Computed values

- rhombohedral Ca1 Ge1 P2 Sn1 (R3m): PET-OMat-S (machine-learned potential) (remark: doubtful: it includes the strain energy of another functional's geometry) energy of mixing from CaGe2P2 and CaSn2P2 in the R-3m structure 6.378 meV/atom